amorphous HfO2 with 6.7 OH groups/nm², Hf atom (bonded to 4 F, and to 3 O of the surface) of intact adsorbed HfF4, θ = 0.84 nm⁻²; r2SCAN ΔSCF on r2SCAN+rVV10 geometries (remark: its lab check passed, but had no case like this; one small patch, and a learned potential made the glass; its calibration, in a metal, may not carry over; less sure for a transition metal in a compound); core-level Hf 4f7/2 binding energy (from the vacuum level of the adsorbate-free surface, calibrated to one measured line) 21.96 eV
cubic copper (space group Fm-3m, No. 225), Mo_Cu–P_Cu defect pair, 108-atom host supercell; r2SCAN; Mo-P distance (in the most stable configuration found) 2.43 Å